Ag2In2GeSe6 (space group No. 9) by r2SCAN+SOC => valence-band spin splitting 0.00 meV, k-linear spin-splitting coefficient of the valence band 0.08 eV Å, conduction-band spin splitting 0.00 meV, conduction band spin splitting parameter αc 0.06 eV Å
Rb2SrI3Br (space group No. 71) by r2SCAN+SOC => valence-band spin splitting 0.00 meV, k-linear spin-splitting coefficient of the valence band 0.00 eV Å, conduction-band spin splitting 0.00 meV, conduction band spin splitting parameter αc 0.00 eV Å